{"formula": "GaF3(01-12) at its fivefold site", "case": "reaction GaH2* + F* + H2(g) → GaH3* + HF(g) at a top Ga atom (originally bonded to 5 F), 2.01 nm² cell", "xc": "rev-vdW-DF2//r2SCAN+rVV10", "remark": "not checked against measurements; a state may be metastable", "reaction energy of ligand uptake [eV]": 1.13}
{"formula": "fluorinated monoclinic ZrO2(-111), with 18.0 F per nm²", "case": "reaction Zr* + F* + Hacac(g) → Zr(acac)* + HF(g) at a top Zr atom (originally bonded to 6 F; already out on the surface, 6.4 Å from its lattice site), in a rebuilt form of the surface, 1.33 nm² cell", "xc": "HSE06-D3(BJ)//r2SCAN+rVV10", "remark": "not checked against measurements; includes a rearrangement of the surface; the surface has many rebuilt forms, and lower ones may exist; the surface is metastable, as it has a lower form", "reaction energy of ligand uptake [eV]": -1.02}
{"formula": "(110) CuCl", "case": "reaction Cu* + TMEDA(g) → Cu(TMEDA)* (TMEDA = tetramethylethylenediamine) at a top Cu atom (originally bonded to 3 Cl), 1.60 nm² cell", "xc": "rev-vdW-DF2//r2SCAN+rVV10", "remark": "not checked against measurements; the whole slab distorted, so it may not be the real surface", "reaction energy of ligand uptake [eV]": -1.37}
{"formula": "(111) BaF2", "case": "reaction Ba(HCOO)* + F* + HCOOH(g) → Ba(HCOO)2* + HF(g) at a top Ba atom (originally bonded to 7 F), 1.48 nm² cell", "xc": "rev-vdW-DF2//r2SCAN+rVV10", "remark": "not checked against measurements", "reaction energy of ligand uptake [eV]": 0.19}
{"formula": "pristine CoO(100) surface", "case": "reaction CoCl2(NH3)* + NH3(g) → CoCl2(NH3)2* at a top Co atom (originally bonded to 5 O), 1.42 nm² cell", "xc": "HSE06-D3(BJ)//r2SCAN+rVV10", "remark": "not checked against measurements", "reaction energy of ligand uptake [eV]": -0.40}
{"formula": "α-PdCl2, (110) surface", "case": "reaction Pd(N2H4)* + N2H4(g) → Pd(N2H4)2* at a top Pd atom (originally bonded to 4 Cl), 1.55 nm² cell", "xc": "HSE06-D3(BJ)//r2SCAN+rVV10", "remark": "not checked against measurements", "reaction energy of ligand uptake [eV]": -1.85}
{"formula": "(001) SnF4", "case": "reaction SnI2* + F* + HI(g) → SnI3* + HF(g) at a top Sn atom (originally bonded to 6 F), 1.65 nm² cell", "xc": "r2SCAN+rVV10", "remark": "not checked against measurements; a state may be metastable", "reaction energy of ligand uptake [eV]": 0.16}
{"formula": "HfF4(100)", "case": "reaction Hf(CF3COO)3* + F* + CF3COOH(g) → Hf(CF3COO)4* + HF(g) at a top Hf atom (originally bonded to 6 F), 1.52 nm² cell", "xc": "r2SCAN+rVV10", "remark": "not checked against measurements; a state may be metastable", "reaction energy of ligand uptake [eV]": 0.85}
{"formula": "amorphous HfOF2", "case": "reaction HfH3* + F* + H2(g) → HfH4* + HF(g) at a top Hf atom (originally bonded to 6 F), 1.39 nm² cell", "xc": "r2SCAN+rVV10", "remark": "not checked against measurements; one site of one small amorphous model", "reaction energy of ligand uptake [eV]": 1.92}
{"formula": "(100) AgCl", "case": "reaction Ag* + Cl* + C2H6(g) → Ag(C2H5)* + HCl(g) at a top Ag atom (originally bonded to 4 Cl), 1.81 nm² cell", "xc": "HSE06-D3(BJ)//r2SCAN+rVV10", "remark": "not checked against measurements; a state may be metastable; the whole slab distorted, so it may not be the real surface", "reaction energy of ligand uptake [eV]": 2.06}
{"formula": "surface-fluorinated bixbyite Y2O3(111) (F coverage: 3.1 atoms/nm²)", "case": "reaction Y(NMe2)2* + F* + HNMe2(g) → Y(NMe2)3* + HF(g) at a top Y atom (originally bonded to 3 O and 3 F), 1.94 nm² cell", "xc": "r2SCAN+rVV10", "remark": "not checked against measurements; a state may be metastable", "reaction energy of ligand uptake [eV]": 2.33}
{"formula": "3/4-ML F-covered GaN(0001) (ML = one F per top Ga)", "case": "reaction Ga* + F* + H(Me2amd)(g) → Ga(Me2amd)* + HF(g) (Me2amd = N,N'-dimethylacetamidinate) at a top Ga atom (originally bonded to 3 N and 3 F), 1.40 nm² cell", "xc": "RPBE//r2SCAN+rVV10", "remark": "not checked against measurements; the polar slab has an unscreened field", "reaction energy of ligand uptake [eV]": -0.82}
{"formula": "5-coordinated surface site of ScF3 (100)", "case": "reaction Sc* + en(g) → Sc(en)* (en = ethylenediamine) at a top Sc atom (originally bonded to 5 F), 1.62 nm² cell", "xc": "RPBE//r2SCAN+rVV10", "remark": "not checked against measurements; includes a rearrangement of the surface", "reaction energy of ligand uptake [eV]": -1.14}
{"formula": "six-coordinate site of α-AlF3(01-12)", "case": "reaction Al(acnac)2* + F* + Hacnac(g) → Al(acnac)3* + HF(g) (acnac = 4-iminopent-2-en-2-olate) at a top Al atom (originally bonded to 6 F), 1.92 nm² cell", "xc": "ωB97M-V//r2SCAN+rVV10", "remark": "not checked against measurements; a state may be metastable; crowded by its periodic images", "reaction energy of ligand uptake [eV]": 1.97}
{"formula": "amorphous form of ZrF4", "case": "reaction Zr(OCH3)* + F* + Si(CH3)3(OCH3)(g) → Zr(OCH3)2* + SiF(CH3)3(g) at a top Zr atom (originally bonded to 6 F), 1.39 nm² cell", "xc": "rev-vdW-DF2//r2SCAN+rVV10", "remark": "not checked against measurements; one site of one small amorphous model", "reaction energy of ligand uptake [eV]": -0.33}
{"formula": "(111) SrF2", "case": "reaction Sr* + F* + NH3(g) → Sr(NH2)* + HF(g) at a top Sr atom (originally bonded to 7 F), 1.29 nm² cell", "xc": "ωB97M-V//r2SCAN+rVV10", "remark": "not checked against measurements", "reaction energy of ligand uptake [eV]": 1.99}
{"formula": "(110) NiF2", "case": "reaction Ni* + F* + CH3OH(g) → Ni(OCH3)* + HF(g) at a top Ni atom (originally bonded to 5 F), 1.20 nm² cell", "xc": "r2SCAN+rVV10", "remark": "not checked against measurements", "reaction energy of ligand uptake [eV]": -0.07}
{"formula": "bare β-Ga2O3(010)", "case": "reaction GaCl3* + CH3CN(g) → GaCl3(CH3CN)* at a top Ga atom (originally bonded to 3 O), 1.37 nm² cell", "xc": "ωB97M-V//r2SCAN+rVV10", "remark": "not checked against measurements; a state may be metastable; the surface is metastable, as it has a lower form", "reaction energy of ligand uptake [eV]": -0.23}
{"formula": "clean rutile SnO2(110) surface", "case": "reaction Sn(tfac)3* + Htfac(g) → Sn(tfac)4* + H* (on O) (tfac = trifluoroacetylacetonate) at a top Sn atom (originally bonded to 5 O), 1.29 nm² cell", "xc": "ωB97M-V//r2SCAN+rVV10", "remark": "not checked against measurements; a state may be metastable; crowded by its periodic images; sensitive to the slab's thickness", "reaction energy of ligand uptake [eV]": -1.04}
{"formula": "(100) HfF4", "case": "reaction Hf* + F* + H2O(g) → Hf(OH)* + HF(g) at a top Hf atom (originally bonded to 6 F), 1.52 nm² cell", "xc": "r2SCAN+rVV10", "remark": "not checked against measurements", "reaction energy of ligand uptake [eV]": 0.19}
{"formula": "fluorinated anatase TiO2(101), with 10.3 F per nm²", "case": "reaction Ti(Me2amd)* + F* + H(Me2amd)(g) → Ti(Me2amd)2* + HF(g) (Me2amd = N,N'-dimethylacetamidinate) at a top Ti atom (originally bonded to 4 O and 2 F), 1.16 nm² cell", "xc": "rev-vdW-DF2//r2SCAN+rVV10", "remark": "not checked against measurements; a state may be metastable", "reaction energy of ligand uptake [eV]": 0.58}
{"formula": "ZnF2(110) with a single extra ZnF2 formula unit", "case": "reaction Zn* + F* + Si(CH3)3(OCH3)(g) → Zn(OCH3)* + SiF(CH3)3(g) at the added Zn atom (originally bonded to 5 F), 1.65 nm² cell", "xc": "RPBE//r2SCAN+rVV10", "remark": "not checked against measurements", "reaction energy of ligand uptake [eV]": -0.27}
{"formula": "(10-14) MnCl2", "case": "reaction Mn(NMe3)* + NMe3(g) → Mn(NMe3)2* at a top Mn atom (originally bonded to 5 Cl), 1.58 nm² cell", "xc": "HSE06-D3(BJ)//r2SCAN+rVV10", "remark": "not checked against measurements; a state may be metastable", "reaction energy of ligand uptake [eV]": -0.33}
{"formula": "CrF3(01-12) at its fivefold site", "case": "reaction CrCl2* + F* + HCl(g) → CrCl3* + HF(g) at a top Cr atom (originally bonded to 5 F), 1.27 nm² cell", "xc": "r2SCAN+rVV10", "remark": "not checked against measurements; a state may be metastable", "reaction energy of ligand uptake [eV]": 0.54}
{"formula": "bare α-Al2O3(0001)", "case": "reaction AlCl3(N2H4)* + N2H4(g) → AlCl3(N2H4)2* at a top Al atom (originally bonded to 3 O), 1.37 nm² cell", "xc": "HSE06-D3(BJ)//r2SCAN+rVV10", "remark": "not checked against measurements; a state may be metastable", "reaction energy of ligand uptake [eV]": -2.26}
{"formula": "Fe(110) (one adatom)", "case": "reaction Fe(hfac)* + Hhfac(g) → Fe(hfac)2* + 0.5 H2(g) at the added Fe atom (originally bonded to 4 Fe), 1.44 nm² cell", "xc": "r2SCAN+rVV10", "remark": "not checked against measurements; crowded by its periodic images", "reaction energy of ligand uptake [eV]": -3.38}
{"formula": "pristine MgO(100) surface", "case": "reaction MgCl2* + NMe3(g) → MgCl2(NMe3)* at a top Mg atom (originally bonded to 5 O), 1.41 nm² cell", "xc": "r2SCAN+rVV10", "remark": "not checked against measurements; a state may be metastable", "reaction energy of ligand uptake [eV]": -0.80}
{"formula": "NiCl2(10-14) with a single extra NiCl2 formula unit", "case": "reaction Ni* + Cl* + H(Me2amd)(g) → Ni(Me2amd)* + HCl(g) (Me2amd = N,N'-dimethylacetamidinate) at the added Ni atom (originally bonded to 4 Cl), 1.44 nm² cell", "xc": "rev-vdW-DF2//r2SCAN+rVV10", "remark": "not checked against measurements", "reaction energy of ligand uptake [eV]": -0.76}